GGA-PBEsol predicts that MoCoAl10 [R-3] has a cell parameter a of 4.882 angstrom, a c of 25.91 angstrom, a density of 3.955 g/cc and a mean nearest-neighbor separation of 2.665 angstrom.
MS2 predicts that HfWMo2N4 [P3m1] (at 5 GPa) has a mean density of states in a window of roughly ±0.2 eV centred on EF of 0.345 states/eV per atom.
DFT-LDA gives triclinic SbAsTa2O8 [P1] a theoretical band gap of 2.29 eV.
GGA-PBEsol gives trigonal TaNbCN [P3m1] (+1.5% uniaxial strain along [0001]) a mean density of states in a window of roughly ±0.2 eV centred on EF of 0.578 states/eV per atom, an average electron speed at the Fermi level of 3.799 10⁵ m/s, a strain energy of 2.384 meV per atom and a tension-positive uniaxial stress of 4.118 GPa.
DFT-LDA predicts that tetragonal PbTiO3 [P4mm] (-2.25% uniaxial strain along [001]) has a theoretical band gap of 1.82 eV.
revPBE+D3 gives gray selenium (Se) (-2.25% uniaxial strain along [11-20], other dimensions held) a hole effective mass (harmonic mean over directions) of 0.296 m₀, a strain energy of 1.269 meV per atom and a tension-positive uniaxial stress of -0.701 GPa. In experiments on unstrained Se (trigonal, P3121), the hole mass is 1.4 m_e (density-of-states).
PET-OMat-S (machine-learned potential) predicts that tetragonal VHf2NbO8 [I-4] has a lowest optical phonon frequency at Γ (imaginary shown as negative) of -69.27 cm^-1.
PET-OMat-S+D3(BJ) (machine-learned potential) predicts that rhombohedral Zn2TiSnO6 [R3] has a mean atomic volume of 11.0 A^3/atom.